First-principles data

According to HSE06 ΔSCF on r²SCAN geometries, a substitutional Be impurity at the Si site neighboring a substitutional P impurity at the C site in 4H-carborundum (4H polytype, charge -1, on the Si site with 4 C at 1.89 to 1.90 Å and the C site with 4 Si at 1.89 Å, atom: Be with 3 C at 1.85 to 1.86 Å and 1 P at 2.05 Å, part of the defect) (remark: such values missed their lab check, which had only other elements) has a core-level Be 1s binding-energy shift (relative to Be on Si's site at charge -2) of 0.20 eV.
At the HSE06 ΔSCF on r²SCAN geometries level, a substitutional B impurity at the Al site neighboring a substitutional Be impurity at the Al site in wurtzite aluminium nitride (charge -1, atom: Be with 4 N at 1.79 to 1.98 Å, part of the defect) (remark: such values missed their lab check, which had only other elements) shows a core-level Be 1s binding-energy shift (relative to Be on Al's site at charge -1) of 0.17 eV.
According to r²SCAN ΔSCF, Be on B's site next to Si on B's site in BN (F-43m) (charge 0, atom: Be with 4 N at 1.62 to 1.66 Å, part of the defect) (remark: such values missed their lab check, which had only other elements) has a core-level Be 1s binding-energy shift (relative to Be on B's site at charge -1) of 0.88 eV.
At the HSE06 ΔSCF on r²SCAN geometries level, Be on Ga's site next to Cl on O's site in β-Ga2O3 (C2/m) (charge 0, on the Ga site with 4 O at 1.84 to 1.87 Å and the O site with 3 Ga at 1.84 to 1.94 Å, atom: Be with 3 O at 1.59 to 1.63 Å and 1 Cl at 2.21 Å, part of the defect) (remark: such values missed their lab check, which had only other elements) shows a core-level Be 1s binding-energy shift (relative to Be on Ga's site at charge -1) of 0.57 eV.